DFT results

The (001) face of barium bismuth oxyborate (BaBiBO₄) (C2/m, no. 12) (12.8 Å slab) was studied in HSE06 hybrid DFT, where its surface energy per unit area equals 0.19 J/m2.
Within HSE06 hybrid DFT, Pd_Ti in pseudobrookite-type dialuminium titanium pentaoxide (1 out of 6) is found to have a lattice parameter a of 3.609 Å, a b-axis length of 9.344 Å, a lattice constant c of 9.637 Å, an average distance from the dopant site to its 6 nearest neighbors of 1.978 Å and a relative change in mean atomic volume of 0.532 %.
Within DFT (PBEsol), Siᵢ⁰ in Pt₇Si₂Zn (I4/mmm, no. 139) (30-atom supercell) is found to have a density of states within about 0.4 eV of the Fermi energy of 0.380 states/eV per atom.
MoW₂ (Cmcm, no. 63) was studied in r2SCAN meta-GGA, where its density of states within about 0.2 eV of the Fermi energy equals 0.441 states/eV per atom.
S_I (site 2 of 2) in ordered NaBr₀.₂I₀.₈ (I4/mmm, no. 139) (1 out of 12) was studied in GAM, where its total magnetization of the cell equals 1 Bohr magnetons and its maximum atom-resolved spin moment equals 0.495 Bohr magnetons.
Within DFT-LDA, Seᵢ⁰ in BiSc₄Se₃ (Pmmm, no. 47) (32-atom supercell) is found to have a density of states within about 0.4 eV of the Fermi energy of 0.539 states/eV per atom.
Ba substituting for Y in beta-Y2Si2O7 (C2/m) (1 in 6) was studied in r2SCAN+D3(BJ)-ATM, where its total magnetization of the cell equals 1 Bohr magnetons and its maximum atom-resolved spin moment equals 0.209 Bohr magnetons.
Bi substituting for Ga in Ti2GaN (P63/mmc) (1 in 8) was studied in HSE03, where its density of states within about 0.4 eV of the Fermi energy equals 0.364 states/eV per atom.